Calculated properties

formula; space group; method; remark; ω_max(Γ) [cm⁻¹]
Pt2CuZn; I4/mmm; PET-MAD-S 1.6 (machine-learned potential); without LO-TO splitting; 215
Mg3TaPd4; P4/mmm; GGA-PBEsol; without LO-TO splitting; 299
YTlSeTe; P-6m2; GGA-PBEsol; without LO-TO splitting; 207
CsPbCl2Br; P4/mbm; GGA-PBEsol; without LO-TO splitting; 236
RuCuZn2; R-3m; SevenNet-l3i5 (machine-learned potential); without LO-TO splitting; 220
CoNiCu2; R3m; EAM (force field); without LO-TO splitting; 303
Fr2PdBr6; Fm-3m; GGA-PBEsol; without LO-TO splitting; 254
Sc2AsS; R-3m; SevenNet-0 (machine-learned potential); without LO-TO splitting; 226